Simulation summary

## gas-phase reaction In(SiCl3)Cl2 → InCl2 + SiCl3
ωB97M-V//PBE0-D3(BJ) results
remark: not checked against measurements
BDE_298: 248.6 kJ/mol
ΔG_rxn at 298 K and 1 bar: 199 kJ/mol
ΔG_rxn at 500 K and 1 bar: 162 kJ/mol
ΔG_rxn at 700 K and 1 bar: 125 kJ/mol

## reaction Rh(EtCp)(cod)(g) + 39/2 HCHO(g) → Rh(s) + 39/2 CO(g) + 15 CH4(g), cod: 1,5-cyclooctadiene
optB88-vdW//rev-vdW-DF2 results
remark: this method missed its lab check, putting depositions too far uphill
reaction energy without zero-point or thermal corrections: -7.80 eV
Gibbs reaction energy at 200 °C, all gases at 1 bar each: -18.00 eV
Gibbs reaction energy at 300 °C, all gases at 1 bar each: -20.00 eV
Gibbs reaction energy at 400 °C, all gases at 1 bar each: -21.98 eV

## gaseous MoF5Cl
PBE0-D3(BJ) results
interatomic distance between the central molybdenum atom and the fluorine atom of the ligand: 1.821 angstrom
interatomic distance between the central molybdenum atom and the chlorine atom of the ligand: 2.246 angstrom
intrinsic atomic orbital partial charge on the central molybdenum: 2.17 e
QTAIM charge on the central Mo: 3.15 e

## Sr2Pt2Cd (Immm), relaxed using the r2SCAN functional, a the shortest axis and c the longest
LAK + Boltzmann transport with a constant mean free path results
remark: the same calculation in r2SCAN missed its lab check; a component's sign depends on the scattering that is assumed
normal Hall coefficient at 295 K (low field along a, negative for n-type conduction): -0.267 ×10⁻¹⁰ m³/C
low-field ordinary Hall constant at 295 K for a field applied along the b direction (positive if hole-like): -1.62 ×10⁻¹⁰ m³/C
weak-field ordinary Hall constant at 295 K for a c-axis field (positive if hole-like): -0.796 ×10⁻¹⁰ m³/C
directional mean of the ordinary Hall coefficient for ωcτ ≪ 1 at 295 K (RH < 0 for electrons): -0.896 ×10⁻¹⁰ m³/C

## TiFe (Pm-3m), r2SCAN structure
r2SCAN + Boltzmann transport with a constant mean free path results
remark: this method missed its lab check; the bands' parts of the mean Hall coefficient nearly cancel, so unequal scattering could change even its sign
Hall carrier density at 295 K from the absolute value of the average Hall coefficient: 1.88 ×10²² cm⁻³
μH(295 K) per nm of mean free path: 1.53 cm²/Vs

## surface reaction Si3H8* + Br* → SiH3SiH2SiH2* + HBr* on the Si-terminated (112) surface of tetragonal MoSi2
rev-vdW-DF2 results
stretched Si-H bond length in the TS geometry (bond breaking): 1.80 angstrom
dTS(H-Br), forming bond: 1.84 angstrom
ν_imag of the transition state (magnitude, slab frozen): 675 1/cm
total net Bader charge of the adsorbed species in the TS geometry: -0.36 e
zero-point vibrational energy correction to the forward reaction barrier: -0.11 eV

## hydrogen-covered silicon (001) 2×1 surface, reaction H* + H* → H2(g) (recombinative desorption) at the two atoms of one dimer (Si-H and Si-H), in-plane supercell area 2.36 nm²
transition-state theory on HSE06-D3(BJ)//r2SCAN+rVV10 results
remark: r2SCAN+rVV10 missed its lab check on barriers
log10 of the rate constant in s⁻¹ at 400 °C: -5.9
log10 of the rate constant in s⁻¹ at 600 °C: -1.5
log10 of the rate constant in s⁻¹ at 800 °C: 1.3
log10 of the rate constant in s⁻¹ at 1000 °C: 3.2

## reaction Ir(C2H4)2Cp(g) + 37/2 O3(g) → Ir(s) + C2H4(g) + 7 CO2(g) + 37/2 O2(g) + 9/2 H2O(g)
RPBE//rev-vdW-DF2 results
remark: this method missed its lab check, putting depositions too far uphill
reaction energy without zero-point or thermal corrections: -66.19 eV
Gibbs reaction energy at 200 °C, all gases at 1 bar each: -73.83 eV
Gibbs reaction energy at 300 °C, all gases at 1 bar each: -75.49 eV
Gibbs reaction energy at 400 °C, all gases at 1 bar each: -77.11 eV

## formation of 2 SiH3* from Si2H6* on Mo(110) at a precoverage of 2.9 (CH3)3CN nm⁻², slab cell with a surface area of 1.75 nm²
harmonic transition-state theory on rev-vdW-DF2 results
remark: this method missed its lab check on clean surfaces' barriers; an adsorbed state may be short-lived; the path may rise further; only an estimate, as no saddle converged
lg(k_rev/s⁻¹) at 300 °C, site-normalised, unit coverages: -22.5

## clean TiN(100), reaction SiMe3Cl → SiMe3* + Cl* (SiMe3Cl = chlorotrimethylsilane), in-plane cell area 1.16 nm²
rev-vdW-DF2//r2SCAN+rVV10 results
remark: not checked against measurements
final-state energy with products adsorbed, relative to reactants at infinite separation: -0.65 eV

## NiSi in the amorphous state, simulated melt quench, clamped nuclei
r2SCAN + Kubo-Greenwood on PBEsol geometries results
remark: this method missed its lab check on glasses; a learned potential made the glass
residual resistivity: 171 μΩ cm

## gaseous P(SH), name: (sulfanyl)phosphorus
ωB97X-D3(BJ) results
remark: a ground state's spin is unsure
P–S distance: 2.068 angstrom

## Ge + Ag system (two neutral atoms in free space), spin-polarized (unrestricted), lowest state found
scalar-relativistic r2SCAN results
number of unpaired electrons (nα − nβ) at r = 2.2 Å: 1

## tetragonal (P42/nmc) HfO2 with Y on 6.25% of the cation sites and compensating vacancies on 1.56% of the O sites, with the dopants filling adjacent cation planes in turn, normal to the polar phase's c axis, stress-free, Hf30Y2O63 cell
r2SCAN+rVV10 results
mean Bader net atomic charge on yttrium: 2.26 e
mean Bader net atomic charge on hafnium: 2.74 e
mean Bader net atomic charge on oxygen: -1.37 e

## RuAl(100), Al-terminated: cyclo[CCCHCHCH]* → CHCHCHCC*
harmonic transition-state theory on rev-vdW-DF2 results
remark: this method missed its lab check on barriers
decadic logarithm of the forward rate coefficient in s⁻¹ at 200 °C: -5.1
decadic logarithm of the forward rate coefficient in s⁻¹ at 300 °C: -1.9
decadic logarithm of the forward rate coefficient in s⁻¹ at 400 °C: 0.4
common logarithm of the rate constant of the back reaction in s⁻¹ at 300 °C: 9.4

## amorphous InGaZnO4 of low density (4.75 g/cm³), 10 O atoms (those within 4 Å of the defect) at interstitial H (charge -1; as H on metal; nearest metals Ga at 1.7 Å, Zn at 1.7 Å, Zn at 3.4 Å, In at 3.6 Å and Zn at 3.6 Å)
r²SCAN results
remark: not checked against measurements; a learned potential made the glass; usually not the lowest form at this charge; without the cell's charged background, about 0.2 eV higher per unit of positive charge
mean initial-state O 1s core-level shift (CLS) in binding energy vs. the same atoms without the defect: -0.35 eV